Computed values

We ran PW91 on rhombohedral ScAlN2 (space group R3m, #160) (+1.5% biaxial strain in the (10-10) plane) and found that its conduction-band effective mass is 1.96 mₑ. We ran PBEsol on orthorhombic Ni2GeSi (space group Pmc21, #26) (-0.5% biaxial strain in the (010) plane) and found that its cell volume per atom is 12.4 Å^3/atom. When tetragonal KLaSn2O6 (space group P4/mmm, #123) is calculated with SevenNet-0 (machine-learned potential) (remark: without LO-TO splitting), the highest Γ-point phonon frequency is 716 1/cm. We ran revTPSS on VO2 (space group Pmc21) (+3% biaxial strain in the (001) plane) (remark: not the ground state) and found that its largest atomic spin magnetic moment is 0.941 μ_B, its E_strain is 18.75 meV/atom and its mean in-plane stress σ∥ (positive = tensile) is 9.861 GPa. We ran PBEsol on hexagonal Ba2H3NO6 (space group P-62m, #189) (+1.2% biaxial strain in the (0001) plane) and found that its relative change in the (0001) interplanar spacing is -0.742 %. We ran EAM (force field) on monoclinic Fe2Pt2PdNi (space group Cm, #8) and found that its compression modulus is 202 GPa. We ran LDA on trigonal Al3AsSb2 (space group P3m1, #156) (-3% biaxial strain in the (11-20) plane) and found that its cell volume per atom is 25.3 Å^3/atom. We ran AM05 on monoclinic PtNiGeSi (space group Pm, #6) (+2.4% biaxial strain in the (001) plane, other dimensions held) and found that its average DOS within approximately ±0.2 eV of the Fermi level is 0.367 states/eV per atom. We ran WC on tetragonal Hf3ZrO8 (space group P-42m, #111) and found that its calculated minimum direct band gap is 4.412 eV. We ran LDA on trigonal GeSi3 (space group P3m1, #156) (-3% biaxial strain in the (0001) plane) (remark: doubtful: the gap is so narrow that the bands may be crossed or inverted) and found that its calculated band gap is 0.11 eV. We ran PBEsol on GaAl3O6 (space group R3) (+1.5% biaxial strain in the (11-20) plane) and found that its cell volume per atom is 9.0 Å^3/atom. When GaBAl4N6 (space group Cm) is calculated with PET-MAD-S 1.6 (machine-learned potential), the lowest zone-centre optic mode frequency (negative when imaginary) is -216.7 1/cm. We ran PET-OMat-S (machine-learned potential) on GeSi4C5 (space group R3m) and found that its lowest zone-centre optic mode frequency (negative when imaginary) is 131.3 1/cm. When wurtzite GaN (space group P63mc) (+0.75% biaxial strain in the (0001) plane) is calculated with PBEsol, the E_strain is 1.608 meV/atom and the mean in-plane stress σ∥ (positive = tensile) is 3.134 GPa. We ran LDA on B2NP (space group P-6m2) and found that its conduction-band effective mass is 0.28 mₑ. We ran MACE-MPA-0+D3(BJ) (machine-learned potential) on hexagonal LuGaO3 (space group P63/mmc, #194) (-3.6% uniaxial strain along [1-100]) and found that its E_strain is 7.885 meV/atom and its uniaxial stress (tension positive) is -5.819 GPa.